First-principles data

The (110) face of tetragonal Ta3Nb4 (space group I4/mmm) (t_film = 11.6 Å) was studied in DFT (PBEsol), where its surface energy equals 2.44 J/m². Within DFT (PBEsol), In substituting for Ge (site 1 of 3) in GeSiCSn (space group Cm) (1 in 6) is found to have a substitution energy of 1.25 eV. Substitutional S on the O site (site 7 of 8) in monoclinic CaLa3Ti4O12 (space group Pm) (1 in every 24 substituted) was studied in vdW-DF3-opt1, where its density of states within about 0.4 eV of the Fermi level equals 0.393 states/eV per atom. The (001) surface of YWN2 (space group Pnma) (5.2 Å film) was studied in DFT (r2SCAN), where its work function equals 4.33 eV. trigonal CoAuSn2 (space group P-3m1) was studied in DFT (r2SCAN), where its energy of formation equals -0.04 eV per atom. Within DFT (r2SCAN), substitutional Nb on the Al site in cubic MnAl (space group Pm-3m) (1 in every 16 substituted) (remark: doubtful) is found to have a net spin moment of the cell of 50.88 μB. Li substituting for Ag (site 2 of 3) in Ca4MgAg3 (space group P4/mmm) (1 in 12) was studied in hybrid DFT (HSE06), where its substitution energy equals 0.38 eV. orthorhombic MgHgS2 (space group Pna21) was studied in HSE12s, where its calculated smallest direct gap equals 2.456 eV. tetragonal Hf2Ni2GaSb (space group I-42d) was studied in hybrid DFT (HSE06), where its energy of formation equals -0.78 eV per atom. Within r²SCAN+SOC, substitutional N on the S site in a sheet of TaS2 (N doping level: 12.5%) is found to have a density of states within about 0.4 eV of the Fermi level of 0.375 states/eV per atom. Within hybrid DFT (HSE06), MgZr2Ti (space group P4/mmm) (remark: doubtful) is found to have a mean Fermi velocity of 3.208 10⁵ m/s. A sheet of CoSe (space group R-3m) (4 layers) was studied in rVV10, where its calculated band gap equals 0.00 eV. Within hybrid DFT (HSE06), Ta substituting for Sc in zircon-type ScVO4 (space group I41/amd) (1 in 6) is found to have a substitution energy of 2.68 eV. The (110) surface of Ti2W (space group I4/mmm) (11.3 Å film) was studied in r²SCAN+SOC, where its surface energy equals 2.27 J/m². Within hybrid DFT (HSE06), a neutral Sn-on-Se antisite (site 2 of 2) in a sheet of Sn3S2Se4 (27-atom cell) (remark: doubtful) is found to have an ionization potential of 5.58 eV. A neutral Mg antisite on the Cu site in hexagonal Ba4Mg2RhCu (space group P-6m2) (32-atom supercell) was studied in vdW-DF2, where its density of states within about 0.4 eV of the Fermi level equals 1.005 states/eV per atom. The (100) surface of BaIn2Ga2 (space group I4/mmm) (9.5 Å film) was studied in r²SCAN+D3(BJ), where its work function equals 3.72 eV. tetragonal ZrAuIn2 (space group P4/mmm) was studied in SOGGA, where its density of states within about 0.4 eV of the Fermi level equals 0.408 states/eV per atom. The (001) face of orthorhombic Co3Si (space group Cmcm) (t_film = 3.6 Å) was studied in DFT (r2SCAN), where its density of states within about 0.2 eV of the Fermi level equals 0.553 states/eV per atom, its spin polarisation near the Fermi level equals -55.13 % and its largest spin moment on one atom equals 2.002 μB. The (110) face of tetragonal Sc4PdGa3 (space group P4/mmm) (t_film = 7.0 Å) was studied in PET-OMat-S (machine-learned potential), where its surface energy equals 1.14 J/m². Within DFT (PBEsol), the (110) surface of Mn2IrAl (space group F-43m) (6.2 Å film) is found to have a net moment of 1.53 μB per atom. Within r²SCAN+SOC, the (110) face of cubic TiPdZnAl (space group F-43m) (t_film = 8.7 Å) is found to have a work function of 4.55 eV. Ti2NiAl3 (space group P63/mmc) was studied in MEAM (force field), where its volume equals 15.0 Å³ per atom. An atomically thin sheet of monoclinic In2Sb4Te9 (space group Cm) (1 layer thick) was studied in rev-vdW-DF2, where its mean electron mass equals 0.51 electron masses. Within DFT (r2SCAN), monoclinic Mn2Fe3Ni5 (space group P2/m) is found to have a spin polarisation near the Fermi level of -36.41 % and a largest spin moment on one atom of 3.426 μB. Within hybrid DFT (HSE06), Sr4Au4BiSb (space group P4/m) (remark: doubtful: it includes the strain energy of another functional's geometry) is found to have an energy of mixing from Sr2Au2Bi and Sr2Au2Sb in the P4/mbm structure of 3.103 meV/atom. Within DFT (r2SCAN), the (10-10) face of hexagonal Ti3Cu4Ge2 (space group P-62m) (t_film = 15.9 Å) is found to have a mean distance to the nearest neighbour of 2.438 Å, a distance between the film's outermost nuclei of 14.61 Å and a shortest distance between two atoms of 2.359 Å. Within DFT (PBEsol), rhombohedral V3MoO6 (space group R3) is found to have a density of states within about 0.4 eV of the Fermi level of 0.470 states/eV per atom, a spin polarisation near the Fermi level of 17.23 % and a largest spin moment on one atom of 1.046 μB. Within DFT (PBEsol), tetragonal Ba2Y2Bi2S (space group I4/mmm) (remark: without LO-TO splitting) is found to have a top optical phonon of 393 cm⁻¹. Within DFT-LDA, the (010) surface of Sc2SbBi (space group Pbcm) (10.8 Å film) (remark: doubtful: it includes the strain energy of another functional's geometry) is found to have a surface energy of 0.99 J/m². tetragonal MgRh2Zn2 (space group P4/mbm) was studied in DFT (PBEsol), where its energy of formation equals -0.36 eV per atom. A neutral interstitial O atom in monoclinic Hf2Se3Te (space group Pm) (24-atom supercell) was studied in evGW0@r²SCAN, where its calculated widest gap near the Fermi level equals 1.181 eV and its calculated gap between filled and empty levels equals 1.181 eV.